* the reaction cyclo[C(CH2CH3)(SiH)CHCHCHCH]* → cyclo[C(CH2CH3)(Si)CHCHCHCH]* + H* on Si-terminated CoSi2(111): rev-vdW-DF2 (remark: not checked against measurements) reaction energy for separately adsorbed reactants and products -0.20 eV
* an O vacancy near the interface of HfO2/SiO2 on Si(001), 0.9 Å into the amorphous SiO2 from interface 4, the lower (001) face of Si against SiO2, at a site bonded to 2 Si: HISS (remark: one site in one model; one charge is only metastable; not converged with the cell's size; the same calculation in HSE06 missed its lab check) (+2/0) charge transition level above the Si VBM -0.13 eV
* α-Al2O3 [R-3c], Ga on Al's site next to interstitial H, charge -1, C3 symmetry, local vibrational mode: the 2nd highest of 2, a bend or wag of H across its bonds to Ga and Al, 2-fold degenerate: RPBE at r2SCAN's lattice harmonic vibrational frequency 1256 cm-1
* hexagonal gallium mononitride, F_i–P_N, charge 0, spin 1/2, about Cs symmetry, nucleus: N with 4 Ga at 1.93 to 1.98 Å, 3.19 Å from the atom with the most spin: DD-PBE0 on HSE06 geometries (remark: this charge is never the stable one) a_iso(¹⁴N) 13.8 MHz, dipolar hyperfine coupling T of ¹⁴N (A∥ = A_iso + 2T) 4.81 MHz, Voronoi atomic spin population ρ 0.092 electrons
* a-InGaZnO4 at a low density of 5.24 g/cm³, Ga atom (with a share of the trapped electrons; neighbours O at 1.84, 1.91 and 1.91 Å; nearest metal In at 2.67 Å; 1.42 Å from the defect) at an O vacancy (charge 0; the missing O was bonded to 1 In, 1 Ga and 1 Zn; nearest metals In at 1.4 Å, Ga at 1.4 Å, Zn at 2.6 Å, Zn at 3.4 Å and Zn at 3.5 Å): r2SCAN ΔSCF (remark: not checked against measurements; a learned potential made the glass) Ga 2p core-level shift (CLS) from the mean Ga binding energy in the pristine film 0.04 eV
* monoclinic hafnium dioxide, Au_Hf, charge +2, spin 1/2, about C1 symmetry, nucleus: O with 1 Au at 2.07 Å and 3 Hf at 2.23 to 2.54 Å, 2.55 Å from the atom with the most spin: DFT-HSE06 p-projected spin magnetization within the atom's PAW sphere 0.050 electrons
* bare copper(111), MoCl5 adsorbed on a full inhibitor layer of acetylacetone (enol) (bound by Hacac → C5H7O2* + ½ H2; 2.7 per nm²), 1.48 nm² surface unit cell: rev-vdW-DF2//r2SCAN+rVV10 (remark: not checked against measurements; the inhibitors move aside, over an unknown barrier) adsorption energy of the intact molecule, negative when bound -2.92 eV
* SnO(OH)2⁺ → Sn(OH)2⁺ + O (gas phase): ωB97M-V//ωB97X-D3(BJ) (remark: not checked against measurements) ΔE of dissociation at 0 K 2.18 eV
* diamond cubic elemental silicon [#227], Ru_Si, chemical potentials referenced to the elemental phases: rev-vdW-DF2 with HSE06 band edges (remark: not checked against measurements) formation energy for EF in the middle of the band gap 1.08 eV, preferred defect charge q with the electron chemical potential at mid-gap 0.00 e
* bare NiAl(110) surface, surface Al atom (bonded to 6 Ni and 3 Al, and to Cl and Mo of the adsorbate; 0.1 Å above the adsorbate-free surface's top heavy atom) beside reacted MoOCl4 (split into Cl3MoO (on Al and Ni) and Cl (on Al and Ni)), adsorbed at an areal density of 1.08/nm²: PBEsol ΔSCF on r2SCAN+rVV10 geometries (remark: its lab check passed, but had no case like this; other products may be lower) aluminum 2p3/2 core-electron binding energy shift (ΔCEBE) from the same level in the substrate 0.48 eV
* gaseous HCl⁻, doublet, in loosely held pieces, anion of: hydrogen chloride: ωB97X-D3(BJ) (remark: the ion is at best metastable) distance between Cl and H 2.030 angstrom
* niobium selenide (Nb3Se4) [#176], DFT-r2SCAN optimised crystal structure: HSE06 + Boltzmann transport with a constant mean free path (remark: not checked against measurements) three-axis-averaged transverse orbital Δρ/ρ(0) at Bℓ = 100 T nm (ℓ the mean free path) 1.3 %, three-axis-averaged transverse orbital Δρ/ρ(0) at Bℓ = 1000 T nm (ℓ the mean free path) 60 %, orbital LMR at B × MFP = 100 T nm (mean of three axes) 0.70 %, orbital LMR at B × MFP = 1000 T nm (mean of three axes) 25 %
* interstitial H near the interface of Si0.5Ge0.5 strained to Si(001), 0.0 Å into the Si from interface 1, bonded to 1 Ge + 1 Si at charge +1, bonded to 1 Si at charge -1: TASK (remark: one site in one model; the same calculation in HSE06 missed its lab check) effective correlation energy U (negative for negative-U behavior), charge state 0 -0.36 eV
* oxygen vacancy (V_O) close to the interface between amorphous Al2O3 and amorphous In3GaZn2O8, 0.6 Å into the amorphous In3GaZn2O8 from interface 2, total charge +1, reaction: H in the O vacancy → the vacancy + H on a nearby anion: r2SCAN + harmonic transition-state theory (remark: one path at one site in one model; only H's modes are counted; no tunnelling; not checked against measurements) hydrogen/deuterium rate ratio of the forward reaction at 125 °C 2.0, hydrogen/deuterium rate ratio of the forward reaction at 400 °C 1.6
* gas-phase dissociative electron attachment e⁻ + In(NMe3) → In⁻ + NMe3: ωB97M-V//ωB97X-D3(BJ) (remark: not checked against measurements; an atom's spin-orbit lowering may be too small) 0 K thermochemical threshold energy 0.10 eV
* oxygen vacancy (V_O) close to the interface between amorphous Al2O3 and amorphous SiO2, 1.2 Å into the amorphous Al2O3 from interface 1, total charge +2, reaction: H in the O vacancy + H on a nearby anion → the vacancy + H2: HISS (remark: one path at one site in one model; more than one step, with one saddle converged; not checked against measurements) activation energy for the reverse reaction, Ea,r 0.53 eV